Relaxed structures from a DFT study of interstitial O near the interface of Al2O3 on Al0.25Ga0.75N(0001)

They can include metastable forms and reference structures, such as a clean host or a free molecule. Learned potentials proposed many of the starting structures, and made any amorphous part.

A periodic cell (Al71Ga56H4N75O80), relaxed in r2SCAN:
286
Lattice="11.4785 0 0 -0.4415 11.47 0 -0.3357 -0.4538 23.5157" pbc="T T T"
N 3.496 0.881 0.023
N 5.583 3.174 0.045
N 8.725 2.395 0.146
N 2.53 3.989 0.129
N 10.952 4.799 0.098
N 7.849 5.493 0.07
N 0.803 10.094 0.058
N 0.359 1.683 0.193
N 4.721 6.289 0.203
N 6.928 8.588 0.181
N 6.541 0.161 0.312
N 1.743 7.079 0.267
N 10.053 7.841 0.289
N 3.953 9.328 0.256
N 9.121 10.914 0.315
Al 5.179 1.455 0.729
Ga 2.183 2.172 0.728
Ga 10.478 3.011 0.735
Ga 7.355 3.717 0.687
Ga 4.324 4.463 0.763
Ga 1.22 5.252 0.794
Ga 9.58 6.003 0.795
Ga 6.545 6.761 0.78
Al 3.492 7.57 0.838
Ga 0.359 8.349 0.835
Ga 2.568 10.62 0.759
Ga 10.958 11.341 0.799
Al 8.291 0.714 0.871
Ga 8.68 9.082 0.88
Al 5.673 9.833 0.856
N 5.174 1.394 2.672
N 2.155 2.167 2.701
N 10.518 2.971 2.695
N 7.401 3.726 2.688
N 4.318 4.49 2.725
N 6.525 6.797 2.736
N 3.4 7.559 2.728
N 5.665 9.893 2.744
N 2.555 10.669 2.721
N 10.95 11.375 2.743
N 8.245 0.682 2.752
N 1.241 5.304 2.751
N 9.614 6.016 2.752
N 0.396 8.306 2.78
N 8.73 9.089 2.8
Al 6.507 0.185 3.333
Al 3.447 0.934 3.334
Ga 0.366 1.701 3.349
Ga 8.739 2.475 3.347
Ga 5.641 3.195 3.318
Ga 2.55 3.976 3.336
Ga 4.754 6.283 3.348
Ga 3.872 9.363 3.341
Ga 10.951 4.748 3.369
Ga 7.837 5.502 3.352
Al 1.684 7.045 3.365
Ga 10.072 7.806 3.371
Ga 6.958 8.579 3.395
Ga 0.808 10.116 3.383
Ga 9.166 10.889 3.382
N 6.526 0.184 5.234
N 3.412 0.904 5.252
N 0.319 1.727 5.311
N 8.79 2.478 5.311
N 5.649 3.217 5.28
N 2.55 3.979 5.291
N 10.93 4.708 5.331
N 7.817 5.546 5.31
N 4.798 6.316 5.309
N 1.667 7.039 5.267
N 10.036 7.84 5.322
N 6.994 8.563 5.348
N 3.843 9.391 5.296
N 0.828 10.132 5.328
N 9.176 10.839 5.338
Ga 8.29 0.681 5.918
Ga 5.183 1.433 5.902
Ga 2.105 2.198 5.944
Al 10.511 2.963 5.942
Ga 7.421 3.735 5.914
Ga 4.323 4.508 5.889
Ga 1.226 5.253 5.938
Ga 9.613 6.028 5.915
Al 6.535 6.808 5.902
Ga 3.431 7.584 5.908
Ga 0.346 8.335 5.918
Al 8.739 9.087 5.923
Ga 5.642 9.873 5.9
Al 2.551 10.64 5.909
Ga -0.085 -0.078 5.952
N 4.276 4.5 7.836
N 6.537 6.811 7.793
N 8.756 9.1 7.82
N 5.597 9.886 7.847
N 2.566 10.625 7.807
N -0.051 -0.044 7.913
N 8.292 0.707 7.879
N 5.173 1.451 7.858
N 2.071 2.24 7.931
N 10.51 2.911 7.855
N 7.448 3.704 7.873
N 1.257 5.222 7.911
N 9.63 6.018 7.86
N 3.432 7.631 7.868
N 0.341 8.332 7.862
Al 8.763 2.448 8.45
Ga 5.635 3.243 8.447
Ga 4.763 6.301 8.406
Ga 6.966 8.624 8.432
Al 3.863 9.406 8.432
Ga 6.513 0.195 8.506
Ga 3.407 0.93 8.507
Al 0.342 1.694 8.535
Al 2.579 3.985 8.495
Ga 10.92 4.727 8.511
Ga 7.852 5.532 8.459
Ga 1.653 7.053 8.468
Ga 10.064 7.801 8.505
Ga 0.815 10.1 8.53
Ga 9.203 10.886 8.491
N 8.8 2.458 10.332
N 4.759 6.3 10.34
N 3.86 9.462 10.317
N 5.616 3.287 10.391
N 2.666 4.003 10.42
N 7.821 5.547 10.411
N 1.652 7.04 10.42
N 6.936 8.7 10.369
N 9.223 10.882 10.436
N 6.472 0.205 10.482
N 3.388 0.904 10.487
N 0.323 1.685 10.489
N 10.889 4.705 10.486
N 10.066 7.771 10.455
N 0.862 10.053 10.499
Ga 3.452 7.632 10.804
Ga 7.439 3.718 10.881
Ga 6.502 6.869 10.948
Ga 5.139 1.524 11.034
Ga 2.103 2.238 11.049
Al 10.478 2.934 11.028
Al 4.396 4.595 11.037
Ga 1.249 5.223 10.952
Ga 8.745 9.108 10.992
Al 5.591 9.899 10.991
Ga 8.299 0.682 11.065
Al 2.559 10.614 11.115
Ga -0.055 -0.186 11.178
Ga 9.552 6.022 11.18
Ga 0.343 8.264 11.167
H 8.353 0.664 12.6
O 7.452 3.328 12.718
O 6.533 7.312 12.72
O 3.666 7.805 12.679
O 5.288 9.825 12.73
O 4.883 4.717 12.772
O 1.075 4.913 12.783
O 2.942 6.518 12.813
O 9.017 8.949 12.817
O 4.784 2.046 12.896
O 10.449 2.925 12.862
O 2.589 10.815 12.921
O 1.926 2.388 12.99
O 8.993 6.119 13.004
O -0.256 10.712 12.982
O 0.246 7.876 13.068
Al 5.846 3.381 13.526
Al 8.095 7.634 13.553
Al 8.846 2.846 13.744
Al 0.557 3.433 13.653
Al 5.255 8.199 13.729
Al 0.998 6.381 13.812
Al 4.158 10.671 13.841
Al 10.537 9.17 13.933
Al 3.367 2.202 14.009
Al 3.873 5.563 14.111
Al 1.122 11.181 14.18
O 8.675 1.304 14.639
O 5.53 0.357 14.808
O -0.332 5.604 14.754
Al 9.352 5.756 14.79
O 6.881 8.524 14.759
O 3.989 3.763 14.868
O 5.003 6.707 14.852
O 4.181 9.253 14.892
O 0.401 0.842 15.016
O 3.084 0.756 15.029
O 9.053 3.982 15.03
O 2.299 5.968 15.013
O 9.485 7.656 14.999
O 6.624 2.931 15.082
O 9.444 10.189 15.094
O 0.756 9.705 15.154
Al 10.141 0.432 15.262
Al 7.023 1.072 15.425
O 0.767 3.374 15.399
O 7.472 5.84 15.473
Al 7.971 9.504 15.818
Al 6.434 7.187 15.998
Al 7.496 4.152 16.165
Al 4.495 0.73 16.356
Al -0.181 4.763 16.365
O 7.258 10.994 16.384
Al 0.515 1.932 16.551
Al 4.329 3.899 16.649
Al 3.945 8.977 16.584
Al 2.197 6.299 16.715
O 10.297 1.232 16.799
O 9.651 5.705 16.83
O 2.401 8.072 16.816
Al 0.942 9.179 16.807
Al 9.565 7.485 16.948
O 6.138 1.321 17.024
O 7.902 8.163 16.999
O 3.824 2.279 17.114
O 5.923 4.456 17.238
O 5.225 7.865 17.21
O 0.618 6.01 17.313
O 10.762 8.783 17.295
O 3.929 10.636 17.289
O 3.263 5.097 17.445
O -0.257 3.378 17.55
O 8.462 3.677 17.65
Al 7.157 0.267 17.913
O 1.501 1.325 17.975
Al 9.591 2.364 17.953
O 1.567 9.843 18.38
Al 9.053 5.231 18.568
O 8.464 1.092 18.651
Al 3.256 2.231 18.798
O 9.698 7.115 18.87
Al 5.058 7.566 18.958
Al 10.267 9.185 19
Al 1.506 -0.065 19.114
Al 5.894 4.543 19.072
O 5.89 10.693 19.073
O 8.67 10.013 19.196
Al 4.074 10.573 19.21
O -0.639 10.906 19.203
Al 0.258 3.336 19.337
O 2.088 3.556 19.255
Al 2.965 5.173 19.338
O 3.748 8.738 19.259
O 4.679 5.913 19.391
O 1.797 6.562 19.447
O 3.396 0.536 19.46
O 10.539 2.035 19.484
O 4.764 3.203 19.524
O 10.611 4.804 19.503
Al 1.959 8.37 19.534
Al 9.828 0.37 19.558
O 7.527 5.104 19.585
Al -0.126 6.526 19.558
Al 7.098 9.595 19.713
O 6.496 8.001 19.796
O 0.142 8.388 19.898
O 1.577 -0.322 21.027
O 6.702 1.977 21.214
O 0.531 3.495 21.227
O 3.061 4.991 21.221
O 3.986 10.536 21.188
O 9.278 0.512 21.286
O 2.047 8.622 21.35
O 3.413 2.188 21.447
Al 5.22 2.842 21.436
O 5.803 4.654 21.439
O 10.85 6.279 21.402
O 8.926 3.754 21.475
Al 7.593 5.034 21.525
O 7.235 9.664 21.485
Al 3.185 0.374 21.559
O 8.026 6.832 21.596
O 4.823 7.562 21.602
O 10.036 9.191 21.576
Al 0.476 9.53 21.626
Al 10.59 4.471 21.68
Al 8.324 2.026 21.762
Al 2.223 3.519 21.763
Al 4.483 5.806 21.848
Al 6.631 7.981 21.75
Al 3.674 8.928 21.908
Al 9.658 7.436 21.964
Al 8.75 10.38 22.013
H 0.023 1.209 22.686
H 6.23 -0.307 22.802
H 1.366 6.641 22.761

A periodic cell (Al71Ga56H4N75O80), relaxed in r2SCAN:
286
Lattice="11.4785 0 0 -0.4415 11.47 0 -0.3357 -0.4538 23.5157" pbc="T T T"
N 3.489 0.886 0.017
N 5.573 3.179 0.038
N 8.719 2.398 0.148
N 2.525 4 0.123
N 10.944 4.796 0.114
N 7.839 5.496 0.066
N 0.797 10.091 0.062
N 0.352 1.683 0.194
N 4.707 6.29 0.205
N 6.916 8.593 0.184
N 6.532 0.165 0.314
N 1.731 7.082 0.275
N 10.036 7.843 0.324
N 3.943 9.328 0.256
N 9.11 10.921 0.33
Al 5.171 1.46 0.726
Ga 2.178 2.179 0.722
Ga 10.471 3.007 0.746
Ga 7.346 3.72 0.685
Ga 4.318 4.465 0.767
Ga 1.216 5.255 0.802
Ga 9.566 6 0.809
Ga 6.535 6.764 0.78
Al 3.482 7.574 0.846
Ga 0.351 8.353 0.849
Ga 2.562 10.624 0.759
Ga 10.953 11.34 0.804
Al 8.279 0.721 0.878
Ga 8.663 9.092 0.898
Al 5.661 9.838 0.858
N 5.168 1.397 2.671
N 2.15 2.172 2.697
N 10.511 2.973 2.7
N 7.393 3.73 2.686
N 4.311 4.494 2.726
N 6.518 6.803 2.735
N 3.393 7.564 2.732
N 5.656 9.898 2.744
N 2.549 10.673 2.72
N 10.945 11.376 2.747
N 8.236 0.688 2.757
N 1.236 5.309 2.755
N 9.607 6.018 2.762
N 0.39 8.311 2.79
N 8.72 9.095 2.814
Al 6.499 0.189 3.338
Al 3.44 0.937 3.334
Ga 0.362 1.703 3.349
Ga 5.634 3.197 3.318
Ga 2.543 3.98 3.339
Ga 4.747 6.288 3.349
Ga 3.866 9.369 3.347
Ga 8.731 2.48 3.35
Ga 10.947 4.75 3.373
Ga 7.827 5.507 3.355
Al 1.679 7.05 3.373
Ga 10.066 7.812 3.377
Ga 6.947 8.586 3.402
Ga 0.806 10.12 3.392
Ga 9.16 10.897 3.388
N 6.521 0.188 5.238
N 3.407 0.904 5.251
N 0.314 1.73 5.307
N 8.784 2.485 5.311
N 5.643 3.221 5.278
N 2.542 3.983 5.293
N 10.928 4.713 5.332
N 7.81 5.554 5.311
N 4.792 6.323 5.306
N 1.665 7.045 5.271
N 10.036 7.848 5.327
N 3.841 9.396 5.299
N 0.828 10.134 5.339
N 9.172 10.848 5.341
N 6.987 8.573 5.352
Ga 8.285 0.689 5.923
Ga 5.177 1.436 5.902
Ga 2.1 2.197 5.94
Al 10.507 2.966 5.939
Ga 7.413 3.741 5.913
Ga 4.317 4.516 5.884
Ga 1.222 5.264 5.943
Ga 9.61 6.035 5.908
Al 6.527 6.818 5.901
Ga 3.429 7.591 5.914
Ga 0.348 8.336 5.933
Al 8.734 9.094 5.923
Ga 5.634 9.88 5.915
Al 2.552 10.641 5.924
Ga -0.087 -0.074 5.953
N 10.508 2.917 7.849
N 4.267 4.51 7.826
N 9.63 6.026 7.849
N 6.53 6.827 7.787
N 8.756 9.107 7.817
N 2.573 10.62 7.825
N -0.05 -0.041 7.909
N 8.292 0.719 7.883
N 5.167 1.453 7.854
N 2.065 2.235 7.918
N 7.438 3.714 7.87
N 1.254 5.239 7.919
N 3.437 7.639 7.869
N 0.353 8.33 7.882
N 5.592 9.896 7.866
Ga 5.619 3.247 8.432
Ga 7.848 5.551 8.434
Ga 4.76 6.311 8.413
Ga 6.967 8.635 8.436
Ga 6.514 0.211 8.517
Ga 3.404 0.934 8.516
Al 0.337 1.697 8.534
Al 8.759 2.464 8.45
Al 2.57 3.98 8.47
Ga 10.913 4.731 8.499
Ga 1.683 7.066 8.501
Ga 10.063 7.808 8.498
Al 3.864 9.395 8.471
Ga 0.814 10.109 8.534
Ga 9.204 10.893 8.489
N 8.786 2.503 10.334
N 4.769 6.292 10.335
N 5.585 3.292 10.371
N 2.638 3.989 10.376
N 7.826 5.58 10.372
N 10.069 7.777 10.446
N 6.944 8.717 10.373
N 3.869 9.438 10.368
N 9.232 10.89 10.426
N 6.484 0.234 10.492
N 3.383 0.906 10.49
N 0.309 1.688 10.483
N 10.884 4.71 10.476
N 1.699 7.045 10.477
N 0.863 10.06 10.504
Ga 7.387 3.767 10.834
Ga 1.239 5.217 10.89
Ga 6.509 6.884 10.941
Al 10.474 2.943 11.038
Al 4.349 4.581 10.993
Ga 3.501 7.621 10.966
Ga 8.755 9.124 10.998
Al 5.61 9.928 10.996
Ga 8.308 0.714 11.078
Ga 5.137 1.541 11.061
Ga 2.088 2.239 11.062
Ga 0.345 8.272 11.136
Al 2.564 10.616 11.117
Ga -0.056 -0.176 11.186
Ga 9.547 6.025 11.154
H 8.542 0.55 12.602
O 7.564 2.52 12.727
O 7.034 3.951 12.748
O 1.181 5.017 12.724
O 6.601 7.325 12.717
O 5.36 9.906 12.738
O 4.533 4.79 12.766
O 3.854 7.54 12.777
O 9.062 8.962 12.825
O 4.698 2.068 12.867
O 10.499 2.948 12.876
O 2.602 10.793 12.918
O 1.865 2.422 12.988
O 9.029 6.109 12.986
O 0.219 7.884 13.04
O -0.243 10.726 12.997
Al 8.164 7.631 13.548
Al 5.533 3.47 13.7
Al 0.565 3.583 13.679
Al 5.337 8.284 13.693
Al 8.973 2.688 13.82
Al 3.905 6.099 13.797
Al 0.799 6.386 13.788
Al 4.179 10.714 13.834
Al 10.57 9.183 13.942
Al 3.285 2.147 14.005
Al 1.139 11.146 14.201
O -0.367 5.316 14.596
O 2.354 6.22 14.678
O 5.524 0.398 14.819
O 8.741 1.215 14.76
Al 9.32 5.668 14.774
O 6.963 8.53 14.752
O 4.07 3.535 14.884
O 5.085 6.755 14.902
O 4.253 9.293 14.874
O 3.07 0.688 15.026
O 9.012 3.912 15.022
O 9.603 7.561 14.979
O 0.436 0.774 15.103
O 6.617 2.921 15.087
O 0.754 9.636 15.125
O 9.477 10.132 15.157
Al 10.194 0.362 15.377
Al 7.02 1.102 15.429
O 0.876 3.339 15.418
O 7.515 5.819 15.501
Al 7.978 9.51 15.861
Al 6.498 7.196 16.002
Al 7.473 4.113 16.162
Al -0.122 4.728 16.34
Al 4.5 0.75 16.367
O 7.233 10.968 16.426
Al 2.328 6.358 16.45
Al 0.569 1.916 16.584
Al 4.328 3.862 16.616
Al 4.029 9.023 16.564
O 9.733 5.661 16.806
O 2.508 8.102 16.756
Al 0.986 9.117 16.783
O 10.355 1.215 16.88
O 0.71 6.14 16.899
Al 9.652 7.449 16.898
O 6.145 1.336 17.04
O 7.979 8.122 16.977
O 3.809 2.26 17.156
O 5.913 4.432 17.235
O 5.303 7.925 17.218
O 3.246 5.119 17.306
O 10.803 8.769 17.299
O 3.946 10.655 17.306
O -0.217 3.394 17.553
O 8.474 3.68 17.648
Al 7.149 0.277 17.934
O 1.517 1.33 18.036
Al 9.597 2.37 17.969
O 1.562 9.809 18.373
Al 9.069 5.232 18.547
O 8.467 1.099 18.662
Al 3.256 2.226 18.835
O 9.721 7.101 18.851
Al 5.062 7.573 18.943
Al 10.269 9.197 18.973
Al 1.514 -0.091 19.125
Al 5.882 4.542 19.058
O 5.891 10.7 19.1
O 2.095 3.592 19.222
O 8.671 10.008 19.194
Al 4.079 10.562 19.225
O -0.639 10.911 19.2
Al 0.268 3.352 19.344
Al 2.916 5.219 19.256
O 4.64 5.914 19.314
O 3.737 8.723 19.266
O 1.68 6.558 19.362
O 3.4 0.517 19.489
O 10.536 2.062 19.504
O 4.781 3.188 19.536
O 10.634 4.831 19.492
Al 1.938 8.361 19.528
Al 9.836 0.381 19.563
O 7.525 5.111 19.57
Al -0.19 6.563 19.686
Al 7.101 9.595 19.722
O 6.489 8.002 19.805
O 0.11 8.418 19.951
O 1.576 -0.348 21.031
O 6.702 1.985 21.221
O 0.535 3.519 21.226
O 3.032 5.038 21.182
O 3.98 10.521 21.201
O 9.279 0.515 21.29
O 2.039 8.582 21.348
O 3.392 2.201 21.428
Al 5.217 2.848 21.42
O 5.786 4.674 21.422
O 8.922 3.76 21.473
Al 7.582 5.041 21.511
O 10.808 6.28 21.453
O 7.227 9.667 21.493
Al 3.18 0.371 21.553
O 8.01 6.836 21.602
O 4.814 7.553 21.599
O 10.011 9.19 21.619
Al 0.463 9.512 21.63
Al 10.58 4.459 21.713
Al 8.323 2.029 21.765
Al 2.227 3.552 21.757
Al 6.615 7.985 21.754
Al 4.46 5.808 21.853
Al 3.661 8.914 21.908
Al 9.621 7.452 22.013
Al 8.737 10.387 22.028
H 0.012 1.207 22.688
H 6.224 -0.306 22.803
H 1.362 6.65 22.77

A periodic cell (Al71Ga56H4N75O80, charge +2), relaxed in r2SCAN:
286
Lattice="11.4785 0 0 -0.4415 11.47 0 -0.3357 -0.4538 23.5157" pbc="T T T"
N 3.48 0.888 0.025
N 5.568 3.179 0.068
N 2.518 4.002 0.127
N 10.934 4.8 0.111
N 7.828 5.497 0.084
N 0.788 10.095 0.068
N 0.344 1.688 0.194
N 8.707 2.408 0.165
N 4.7 6.295 0.201
N 6.909 8.597 0.191
N 6.525 0.169 0.317
N 1.725 7.087 0.275
N 10.027 7.848 0.332
N 3.94 9.336 0.256
N 9.099 10.926 0.331
Al 5.161 1.452 0.732
Ga 2.171 2.179 0.718
Ga 10.465 3.012 0.743
Ga 7.335 3.724 0.693
Ga 4.304 4.479 0.759
Ga 1.205 5.263 0.794
Ga 9.559 6.008 0.806
Ga 6.523 6.774 0.777
Al 3.477 7.585 0.836
Ga 0.342 8.358 0.845
Ga 2.554 10.625 0.756
Ga 10.942 11.344 0.796
Al 8.269 0.722 0.879
Ga 8.654 9.099 0.897
Al 5.654 9.844 0.857
N 5.168 1.392 2.679
N 2.15 2.167 2.696
N 10.512 2.969 2.704
N 7.394 3.727 2.698
N 4.316 4.49 2.722
N 1.239 5.304 2.75
N 6.522 6.798 2.737
N 3.4 7.56 2.725
N 5.658 9.894 2.746
N 2.551 10.668 2.721
N 10.946 11.373 2.742
N 8.235 0.683 2.76
N 9.611 6.014 2.765
N 0.392 8.309 2.789
N 8.723 9.092 2.817
Al 6.5 0.182 3.341
Al 3.441 0.929 3.335
Ga 0.366 1.695 3.344
Ga 8.732 2.471 3.347
Ga 5.63 3.187 3.317
Ga 2.545 3.969 3.329
Ga 4.749 6.284 3.344
Ga 3.868 9.364 3.342
Ga 10.952 4.744 3.371
Ga 7.831 5.503 3.352
Al 1.687 7.047 3.359
Ga 10.071 7.811 3.372
Ga 6.947 8.583 3.395
Ga 0.809 10.12 3.385
Ga 9.165 10.896 3.381
N 6.529 0.177 5.244
N 3.417 0.896 5.253
N 0.328 1.714 5.303
N 8.79 2.47 5.305
N 5.655 3.21 5.277
N 2.563 3.969 5.281
N 10.944 4.7 5.333
N 7.822 5.54 5.308
N 4.804 6.31 5.301
N 1.684 7.036 5.253
N 10.048 7.839 5.327
N 6.994 8.562 5.346
N 3.85 9.384 5.297
N 0.838 10.131 5.331
N 9.182 10.844 5.335
Ga 8.293 0.677 5.92
Ga 5.184 1.427 5.902
Ga 2.11 2.188 5.941
Al 10.514 2.944 5.923
Ga 7.425 3.728 5.906
Ga 4.332 4.507 5.888
Ga 1.249 5.258 5.92
Ga 9.619 6.026 5.901
Al 6.536 6.809 5.895
Ga 3.441 7.581 5.911
Ga 0.372 8.331 5.908
Al 8.737 9.094 5.904
Ga 5.639 9.868 5.911
Al 2.563 10.632 5.922
Ga -0.079 -0.085 5.953
N 10.516 2.873 7.827
N 4.3 4.49 7.829
N 6.551 6.806 7.782
N 0.398 8.317 7.848
N 8.762 9.106 7.799
N 2.592 10.604 7.823
N -0.037 -0.064 7.917
N 8.304 0.697 7.885
N 5.184 1.441 7.855
N 2.08 2.223 7.92
N 7.462 3.688 7.861
N 1.302 5.222 7.883
N 9.648 6.005 7.85
N 3.458 7.616 7.864
N 5.607 9.869 7.864
Ga 5.652 3.229 8.445
Ga 10.974 4.681 8.408
Ga 7.847 5.514 8.428
Ga 4.782 6.294 8.418
Ga 10.101 7.828 8.42
Ga 6.983 8.61 8.437
Ga 6.52 0.186 8.5
Ga 3.417 0.916 8.514
Al 0.355 1.678 8.539
Al 8.772 2.441 8.456
Al 2.603 3.962 8.477
Ga 1.705 7.043 8.498
Al 3.876 9.371 8.475
Ga 0.838 10.089 8.534
Ga 9.214 10.879 8.493
N 10.965 4.631 10.344
N 4.805 6.276 10.337
N 10.123 7.811 10.343
N 8.8 2.452 10.352
N 5.636 3.271 10.38
N 2.686 3.973 10.392
N 7.841 5.532 10.39
N 6.967 8.687 10.373
N 3.878 9.405 10.371
N 6.484 0.199 10.473
N 3.393 0.886 10.482
N 0.324 1.671 10.491
N 1.714 7.014 10.475
N 0.88 10.041 10.498
N 9.24 10.861 10.451
Ga 9.654 5.996 10.786
Ga 7.435 3.711 10.931
Ga 1.266 5.183 10.899
Ga 8.299 0.671 11.045
Ga 5.141 1.518 11.043
Al 10.485 2.925 11.049
Al 4.41 4.562 10.995
Ga 6.536 6.864 10.978
Ga 3.515 7.588 10.981
Ga 8.775 9.074 10.998
Al 5.616 9.894 11.002
Ga 2.107 2.222 11.069
Al 2.578 10.597 11.121
Ga -0.032 -0.186 11.181
Ga 0.374 8.258 11.15
H 8.362 0.595 12.598
O 9.914 6.011 12.615
O 1.1 4.969 12.729
O 6.622 7.365 12.742
O 5.348 9.887 12.739
O 7.348 3.358 12.762
O 4.744 4.773 12.754
O 3.875 7.461 12.783
O 9.115 8.858 12.812
O 4.735 2.038 12.852
O 10.4 2.981 12.882
O 2.599 10.789 12.915
O 1.872 2.412 12.986
O -0.24 10.742 12.982
O 0.287 7.93 13.058
O 8.677 5.898 13.331
Al 5.685 3.401 13.634
Al 0.516 3.524 13.684
Al 8.131 7.683 13.669
Al 5.305 8.267 13.712
Al 8.765 2.895 13.792
Al 3.945 6.017 13.824
Al 0.727 6.353 13.783
Al 4.171 10.71 13.834
Al 10.61 9.218 13.944
Al 3.318 2.172 13.994
Al 1.141 11.182 14.199
O 8.663 1.27 14.568
O -0.41 5.365 14.719
O 2.342 6.17 14.651
O 5.521 0.393 14.817
O 4.122 3.563 14.842
O 6.941 8.556 14.808
O 5.091 6.753 14.925
O 4.233 9.288 14.874
O 3.068 0.708 15.01
O 0.408 0.817 15.048
O 9.542 7.58 15.047
O 6.659 2.907 15.094
Al 9.283 5.673 15.087
O 0.719 9.68 15.137
O 9.449 10.189 15.086
Al 10.139 0.447 15.247
O 9.002 3.899 15.182
Al 7.022 1.081 15.429
O 0.878 3.349 15.421
O 7.479 5.819 15.702
Al 7.997 9.553 15.882
Al 6.465 7.229 16.069
Al 7.425 4.081 16.272
Al 4.487 0.759 16.36
Al -0.068 4.727 16.384
Al 2.327 6.37 16.423
O 7.271 11.038 16.411
Al 0.533 1.919 16.56
Al 4.301 3.87 16.592
Al 3.998 9.037 16.568
O 2.478 8.119 16.734
O 10.272 1.288 16.771
Al 0.964 9.143 16.793
O 9.74 5.712 16.914
O 6.129 1.345 17.035
O 0.74 6.132 16.974
Al 9.613 7.505 17
O 7.957 8.205 17.041
O 3.784 2.271 17.132
O 5.265 7.943 17.246
O 5.875 4.375 17.273
O 3.245 5.136 17.298
O 10.783 8.805 17.332
O 3.927 10.669 17.303
O -0.225 3.399 17.573
O 8.456 3.702 17.737
Al 7.141 0.303 17.939
O 1.489 1.323 18.002
Al 9.59 2.383 17.967
O 1.553 9.821 18.381
Al 9.045 5.244 18.612
O 8.46 1.114 18.672
Al 3.233 2.232 18.807
O 9.703 7.147 18.923
Al 5.037 7.584 18.972
Al 10.26 9.227 19.021
Al 1.5 -0.076 19.122
Al 5.85 4.542 19.079
O 5.879 10.71 19.087
O 2.083 3.594 19.221
Al 2.889 5.233 19.248
O 8.662 10.038 19.237
Al 4.064 10.581 19.221
O -0.652 10.937 19.211
O 4.617 5.918 19.334
O 3.722 8.742 19.283
Al 0.256 3.356 19.355
O 1.67 6.577 19.395
O 3.376 0.537 19.486
O 10.532 2.062 19.498
O 4.764 3.174 19.548
O 10.619 4.844 19.536
Al 1.929 8.38 19.544
Al 9.819 0.396 19.584
O 7.485 5.138 19.6
Al -0.19 6.586 19.715
Al 7.083 9.606 19.724
O 6.479 8.009 19.812
O 0.111 8.446 19.978
O 1.565 -0.335 21.038
O 0.52 3.513 21.235
O 3.01 5.039 21.185
O 3.974 10.543 21.201
O 9.262 0.537 21.31
O 6.67 1.979 21.265
Al 5.18 2.851 21.395
O 5.762 4.666 21.437
O 2.035 8.598 21.366
O 3.384 2.207 21.456
O 8.897 3.77 21.48
Al 7.557 5.05 21.518
O 10.807 6.298 21.479
O 7.201 9.68 21.501
Al 3.166 0.379 21.554
O 7.995 6.84 21.622
O 4.804 7.561 21.603
O 9.994 9.202 21.625
Al 0.458 9.523 21.633
Al 10.566 4.472 21.694
Al 8.308 2.041 21.776
Al 2.212 3.555 21.755
Al 4.439 5.816 21.839
Al 6.603 7.995 21.753
Al 3.659 8.933 21.903
Al 9.607 7.465 22.015
Al 8.716 10.396 22.025
H 0.002 1.217 22.687
H 6.213 -0.3 22.806
H 1.351 6.659 22.769
